DFT results

We ran r2SCAN on C$_2$HfNb [R$\bar{3}$m] and found that its rms group velocity of electrons at the Fermi energy is 7.10 10⁵ m/s.

We ran r2SCAN on GaOZr$_3$ [Cmcm] and found that its 300 K resistivity of 8-nm-wide square nanowires from r2SCAN, corrected for spin-orbit interaction where applicable is 28.4 μΩ cm, its Drude momentum relaxation time of electrons at 300 K in r2SCAN, with any spin-orbit coupling correction included is 10.2 fs, its ρ$_{ph}$(77 K) from Ziman's formula (r2SCAN, with any SOC correction) is 5.68 μΩ cm, its plasma frequency (r2SCAN, with any SOC correction) is 3.39 eV, its r2SCAN phonon-limited temperature coefficient of resistivity α at 300 K with any correction for spin-orbit coupling is 0.375 % per K and its electrical resistivity anisotropy ratio (max/min) is 6.10.

When La$_2$N$_3$W [Immm] is calculated with r2SCAN, the phonon mean-free-path at a normalised accumulated thermal conductivity of 0.5 at 300 K (Peierls–Boltzmann equation, r²SCAN) is 13.6 nm and the relative weight of four-phonon processes in the scattering of heat-conducting phonons at 300 K (r2SCAN Boltzmann transport) is 6.0 %.

We ran the Bethe-Salpeter equation (on r2SCAN's bands) on orthorhombic BO$_3$Pr and found that its lowest singlet exciton binding energy from the Bethe–Salpeter equation is 0.780 eV, its singlet–triplet energy gap ΔE$_{ST}$ is 54.1 meV, its f$_{osc}$ (first bright exciton, optimal polarization) is 1.4 per nm³, its total oscillator strength f$_{tot}$ of the first bright exciton is 0.462 per nm³, its E(first non-dark singlet) − E(S$_1$) is 5 meV and its E(first bright exciton) − E(S$_1$) is 5 meV.